Computed values

monoclinic ZrO2 (P21/c), Cl on O's site, charge 0, spin 1/2, on the O site with 3 Zr at a mean 2.09 Å, about C1 symmetry, nucleus: Zr with 7 O at 2.06 to 2.30 Å, 3.3 Å from the atom with the most spin by PBEsol on HSE06 geometries (remark: hardly checked against measurements for such a metal; much of the isotropic part may be the PAW potential's error; the isotropic part is numerically unsure by about 3 MHz; the orbital term is left out, and may be large; the isotropic part lacks core polarization) -> isotropic component of the ⁹¹Zr hyperfine tensor 4.36 MHz